Within DFT-r2SCAN, a (111)-oriented surface of eta-W3Fe3N (outermost layer 3 Fe, subsurface 3 W) is found to have a work function φ of 4.47 eV.
Sc on the Si site in 3C-carborundum was studied in DFT-HSE06 (remark: further charges may be stable), where its full width at half maximum of the emission band at 300 K for electron capture at charge 0 equals 0.49 eV.
Within DFT-r2SCAN, a (100)-oriented surface of tetragonal Mg2ZnIn (P4/mmm, No. 123) (outermost layer half a plane of Mg, subsurface ZnIn) is found to have a surface energy per unit area of 0.80 J m⁻².
Within DFT-HSE06, a random alloy of InxAl1−xAs (x = 0.756) (F-43m, No. 216) is found to have a calculated SOC-corrected band gap of 0.87 eV and a calculated bowing parameter b of the energy gap of 0.37 eV.
Within DFT-HSE06, an O vacancy defect in orthorhombic Ca3MgO4 (Cmmm, No. 65) (4h position, fractional coordinates 0.26, 0, 0.5) (remark: further charges may be stable) is found to have a transition level ε(2+/+) measured from the VBM of 2.50 eV, a transition level ε(2+/+) measured down from the CBM of 3.11 eV, a transition level ε(+/0) measured from the VBM of 3.79 eV and a transition level ε(+/0) measured down from the CBM of 1.82 eV.
Within PBE0, Si on the Hf site paired with Ga on the Hf site in monoclinic ordered Hf0.5Zr0.5O2 (Pc, No. 7) (ordered alloy phase) (remark: the host may rearrange around Ga_Hf–Si_Hf(+1)) is found to have a complex binding energy for Ga_Hf^0 + Si_Hf^+ → (Ga_Hf–Si_Hf)^+ (isolated defects minus complex) of 0.45 eV.
Within DFT-HSE06, Mg on Zn's site next to a vacancy of In in InGaZnO4 (P2/m) (an ordered alloy) (remark: Mg_Zn–v_In(-2) can rearrange into a lower defect; Mg_Zn–v_In(-3) can rearrange into a lower defect; Mg_Zn–v_In can rearrange into a lower defect) is found to have a transition level ε(2-/3-) measured from the VBM of 1.52 eV and a transition level ε(2-/3-) measured down from the CBM of 1.46 eV.
Within r²SCAN+rVV10, PtTiSe4 (P2/m) is found to have an energy above the convex hull of 77 meV/atom, an atomisation energy per atom of 4.44 eV per atom, a mass density of 6.99 g/cm3 and a formation enthalpy with spin-orbit coupling of -0.792 eV per atom.
Au on the Ga site in zinc-blende gallium monoarsenide was studied in r²SCAN with HSE06 band edges, where its transition level ε(0/-) measured from the VBM equals 0.46 eV, its transition level ε(0/-) measured down from the CBM equals 0.90 eV, its transition level ε(-/2-) measured from the VBM equals 0.92 eV and its transition level ε(-/2-) measured down from the CBM equals 0.43 eV. In experiments on GaAs (F-43m), the defect level above the valence band is 0.397 eV (for Au, acceptor, substitutional, DLTS).
A (110)-oriented surface of orthorhombic bismuth metasilicate (Cmc21, No. 36) (outermost layer Bi, subsurface O, from the bulk band edges) was studied in DFT-HSE06, where its electron affinity χ equals 1.51 eV.
A (11-20)-oriented surface of hexagonal Y3Ni2In3 (P-62m, No. 189) (outermost layer 2 Ni, subsurface Y and, on the other side, outermost layer 2 In, subsurface In) was studied in DFT-r2SCAN, where its average surface energy equals 1.25 J m⁻² and its average isotropic surface stress (positive = tensile) equals 0.9 N/m.
Within r²SCAN with HSE06 band edges, an O vacancy defect in cubic Mg6ZrO8 (Fm-3m, No. 225) (24e position (0.24, 0, 0), grown under conditions most conducive to this defect) (remark: The perfect crystal gains by a distortion that a defect or a carrier set off in another calculation, so it is probably unstable at 0 K, and these numbers are for the undistorted form) is found to have a defect formation energy at the valence band maximum (q = +2) of -5.35 eV, a defect formation energy at the valence band maximum (q = +1) of -2.46 eV, a defect formation energy at the valence band maximum (q = 0) of 1.63 eV, a defect formation energy at the valence band maximum (q = -1) of 7.41 eV and a defect formation energy at the valence band maximum (q = -2) of 13.70 eV.
Within DFT-r2SCAN, a (100)-oriented surface of orthorhombic Fe2CuGe2 (Pmma, No. 51) (outermost layer FeGe2, subsurface FeCu) is found to have a work function φ of 4.49 eV.
Within DFT-r2SCAN, the (0001) surface of BaTl2 (P63/mmc) (ending in half a plane of Ba over Tl) is found to have a displacement of surface barium atoms away from the middle of the slab of -0.28 angstrom.
Within PBE0, a H interstitial defect paired with a Si vacancy defect in zircon (ZrSiO4) (remark: the host may rearrange around v_Si–H_i(0); the host may rearrange around v_Si(-1); v_Si can rearrange into a lower defect) is found to have a complex binding energy for Vac_Si^- + H_i^+ → (Vac_Si–H_i)^0 (isolated defects minus complex) of 2.46 eV.
A (100)-oriented surface of alpha-magnesium dihydride (outermost layer H, subsurface Mg, from the bulk band edges) was studied in DFT-r2SCAN, where its electron affinity χ equals 2.56 eV.